Calculated properties

According to vdW-DF3-opt2, LiAuS (#63) has a K_0 of 24 GPa. According to SevenNet-l3i5 (machine-learned potential), SnGe2SiO8 (#71) has a K_0 of 196 GPa. According to r2SCAN, InAlBSb3 (#8) has a K_0 of 60 GPa. At the r²SCAN+rVV10 level, MnPtSe4 (#2) shows a K_0 of 42 GPa. According to PET-OMat-S (machine-learned potential), IrBiP (#14) has a K_0 of 128 GPa. According to PBEsol, BaSrCa2Sb2O (#107) has a K_0 of 45 GPa. According to HSE06, Ag2Cu2Al5In3 (Fmm2) has a K_0 of 72 GPa. According to MACE-MPA-0 (machine-learned potential), CaZn2Al2 (#123) has a K_0 of 58 GPa. According to PET-OMat-S (machine-learned potential), Ag5InSb (#123) has a K_0 of 66 GPa. At the PET-MAD-S 1.6 (machine-learned potential) level, Mg3Hg2Te5 (#160) shows a K_0 of 37 GPa. At the PBEsol level, Ba2CdSbO6 (#225) shows a K_0 of 98 GPa. At the HSE06 level, SrCa2Zn (#123) shows a K_0 of 19 GPa. At the Stillinger-Weber (force field) level, Hg2Zn2Se3Te (R3m) shows a K_0 of 60 GPa. At the PBEsol level, Ti2TaSb (P4/mmm) shows a K_0 of 149 GPa. At the PET-OMat-S (machine-learned potential) level, GaAlB2As3P (#6) shows a K_0 of 89 GPa. At the PET-OMAD-S (machine-learned potential) level, IrAsS (#29) shows a K_0 of 168 GPa. At the PET-OMAD-S (machine-learned potential) level, CsLiNiF6 (#149) shows a K_0 of 27 GPa. According to MACE-MPA-0 (machine-learned potential), MgCd2ZnO4 (Cm) has a K_0 of 103 GPa. At the PBEsol level, Sr2Zn (I4/mcm) shows a K_0 of 20 GPa. According to PBEsol, Al4NPAs2 (P-4m2) has a K_0 of 93 GPa. According to r2SCAN, CrCu2ScN (#123) (remark: doubtful) has a K_0 of 123 GPa. According to HSE06, YCuIn (#194) has a K_0 of 71 GPa. According to PBEsol, BaZrN2 (#122) has a K_0 of 86 GPa. According to SevenNet-l3i5 (machine-learned potential), W2Nb2Ge3Si5 (#99) has a K_0 of 199 GPa.